{"formula": "In4PAsBi2", "sg": "Amm2", "xc": "DFT (r2SCAN)", "VRH shear modulus G [GPa]": 21.08, "Hill-averaged Young's modulus [GPa]": 54.97, "Hill-averaged Poisson ratio": 0.304, "polycrystalline longitudinal sound velocity [km s⁻¹]": 3.449, "shear sound speed (polycrystalline) [km s⁻¹]": 1.830, "Debye temperature from elastic constants [K]": 190.9}
{"formula": "GeCr2VSe4S2", "sg": "P1", "xc": "MACE-MPA-0 (machine-learned potential)", "VRH shear modulus G [GPa]": 30.34, "Hill-averaged Young's modulus [GPa]": 78.22, "highest zone-center phonon frequency of the computed cell [cm^-1]": 268.4, "E_mix (ref. GeCr2VSe6 and GeCr2VS6, both R3) [meV per atom]": 10.18, "Hill-averaged Poisson ratio": 0.289, "polycrystalline longitudinal sound velocity [km s⁻¹]": 4.500}
{"formula": "K3ScTa2O9", "sg": "P-3m1", "xc": "MACE-MPA-0 (machine-learned potential)", "VRH shear modulus G [GPa]": 69.20, "Hill-averaged Young's modulus [GPa]": 175.2, "stiffness matrix element C11 [GPa]": 214.4, "stiffness matrix element C12 [GPa]": 77.05, "stiffness matrix element C13 [GPa]": 85.28, "stiffness matrix element C33 [GPa]": 200.5}
{"formula": "NiPdSi", "sg": "P-62m", "xc": "MACE-MPA-0 (machine-learned potential)", "VRH shear modulus G [GPa]": 34.87, "Hill-averaged Young's modulus [GPa]": 97.88, "stiffness matrix element C11 [GPa]": 239.5, "stiffness matrix element C12 [GPa]": 201.9, "stiffness matrix element C13 [GPa]": 160.1, "stiffness matrix element C33 [GPa]": 152.6}